Calculations on inward diffusion of N at the Ru(0001) surface (the most weakly bound atom of an adsorbed layer of 10.5 N atoms/nm² (6 per cell), with the others left on the surface, from its most stable site up to 2.15 Å deep to that 2.15 to 4.3 Å deep) with rev-vdW-DF2 (remark: not checked against measurements) yield an E$_{a}$ (overall, without ZPE) of 1.65 eV, a shift in activation energy due to zero-point vibrations of -0.03 eV and a pre-exp. factor (300 °C) of 8.6e+12 s⁻¹.
With r2SCAN+rVV10 on rescaled rev-vdW-DF2 geometries, we obtain for F diffusion into the Si-terminated C54-TiSi$_{2}$(111) surface (axes a < b < c, the most weakly bound atom of an adsorbed layer of 10.3 F atoms/nm² (7 per cell), with the others left on the surface, from its most stable site up to 2.15 Å deep to that 2.15 to 4.3 Å deep) (remark: not checked against measurements; the clean surface is partly reconstructed; the layer reconstructs the surface, and other reconstructions may be lower; the saddle leads to a state with a displaced host atom) an E$_{a}$ (overall, without ZPE) of 0.40 eV.
With rev-vdW-DF2//r2SCAN+rVV10, we obtain for the reaction SiHCl* → Si* + HCl(g) (elimination from an adsorbed fragment; the group's Cl leaves with one of its own H atoms) bridging the two atoms of one dimer (Si and Si) on otherwise clean Si(001)-2×1 (2.36 nm² cell) (remark: not checked against measurements; the path was followed in a higher electronic state; the products lie above the transition state; the saddle covers only part of the step) an overall activation energy, largest rise from any state to a later one, with desorption included of 2.29 eV.
With BEEF-vdW on rescaled rev-vdW-DF2 geometries, we obtain for O out-diffusion at the Cu(110) surface (1.8 O atoms/nm², from the most stable subsurface site within 2.15 Å of the surface to the most stable surface site) an E$_{a}$ (overall, without ZPE) of 0.35 eV.
With RPBE//r2SCAN+rVV10, we obtain for the reaction O-H* + Sn(tBu)(NMe2)3 → O-Sn(tBu)(NMe2)2* + HNMe2 (first ligand exchange) on (010)-oriented β-Ga$_{2}$O$_{3}$ with a hydroxylated surface, 5.8 terminal and 5.8 bridge-bonded OH per nm² (surface supercell of 1.37 nm²) (remark: r2SCAN+rVV10 missed its lab check on barriers; includes a rearrangement after desorption; other bonds change too) an overall activation energy, largest rise from any state to a later one, with desorption included of 0.90 eV.
With HSE06-D3(BJ)//r2SCAN+rVV10 with a ωB97M-V cluster correction, we obtain for the etch step (*CH2)(*O)2SiF + HF(g) + NH3(g) → (*CH2)(*O)SiF2 + *OH + NH3(g) (HF breaking the Si-O back bond, with NH3 as the proton's relay; CH2 in place of one of the site's O neighbours) on α-cristobalite SiO2(101) with 4.9 single silanols per nm² (1.63 nm² cell) (remark: r2SCAN+rVV10 missed its lab check on barriers; a better way to the gas may need less; a lower adsorbed state, with the proton already passed, may exist) an overall activation energy (maximum energy rise from any state to any later state, desorption included) of 1.59 eV.
Calculations on inward diffusion of O at the Si-terminated tetragonal MoSi2(112) surface (the most weakly bound atom of an adsorbed layer of 4.8 O atoms/nm² (4 per cell), with the others left on the surface, from its most stable site on the surface to that up to 2.15 Å deep) with r2SCAN+rVV10 on rescaled rev-vdW-DF2 geometries (remark: not checked against measurements; a lower route may have been missed) yield an E$_{a}$ (overall, without ZPE) of 2.84 eV.
With rev-vdW-DF2//r2SCAN+rVV10, we obtain for the etch step *Hf + *NH2 + HF(g) + NH3(g) → *Hf-F + NH3(g) + NH3(g) (HF turning NH2 into NH3, with NH3 as the proton's relay) on aminated monoclinic HfO$_{2}$(001), with 3.8 bridging NH$_{2}$ and 3.8 bridging OH per nm² (cell area 1.06 nm²) (remark: not checked against measurements; a better way to the gas may need less; a lower path may exist; the surface is metastable, as it has a lower form) an overall energy barrier, desorption included (largest energy rise from any state to any later state) of 1.47 eV.
Calculations on outward diffusion of C at the stepped Mo(321) surface (1.8 C atoms/nm², from its most stable site 2.15 to 4.3 Å deep to that up to 2.15 Å deep) with RPBE on rescaled rev-vdW-DF2 geometries yield an E$_{a}$ (overall, without ZPE) of 1.44 eV.
With rev-vdW-DF2, we obtain for inward diffusion of N at the Rh(100) surface (1.7 N atoms/nm², from its most stable site up to 2.15 Å deep to that 2.15 to 4.3 Å deep) an E$_{a}$ (overall, without ZPE) of 1.96 eV, a shift in activation energy due to zero-point vibrations of -0.02 eV and a pre-exp. factor (300 °C) of 7.3e+12 s⁻¹.
Calculations on migration of the O atom deeper into Ir at its (111) surface (most weakly bound atom of a 10.3 atoms/nm² O adlayer (6 per cell), the rest remaining adsorbed, from its most stable subsurface site within 2.15 Å of the surface to its most stable site at a depth of 2.15–4.3 Å) with rev-vdW-DF2 (remark: not checked against measurements) yield an E$_{a}$ (overall, without ZPE) of 2.93 eV, a shift in activation energy due to zero-point vibrations of -0.03 eV and a pre-exp. factor (300 °C) of 9.1e+12 s⁻¹.
Calculations on inward diffusion of C at the Ru/Si-terminated CsCl-type RuSi(110) surface (1.4 C/nm², most stable surface site → most stable subsurface site within the top 2.15 Å) with rev-vdW-DF2 (remark: not checked against measurements) yield an E$_{a}$ (overall, without ZPE) of 1.03 eV, a shift in activation energy due to zero-point vibrations of -0.03 eV and a pre-exp. factor (300 °C) of 7.2e+12 s⁻¹.